First-principles data

We ran DFT-PBEsol on a 2D sheet of ordered GaTe0.25Se0.25S0.5 (uniaxially strained by -0.75% along a shortest lattice vector) and found that its in-plane transverse strain is 0.183 %.